r²SCAN predicts that LaBiO<sub>4</sub> (021) [No. 15] has a surface formation energy of 0.71 J/m2.

r²SCAN gives the (210) surface of Sr2Rh7P6 [P-421m] a surface formation energy of 1.22 J/m2.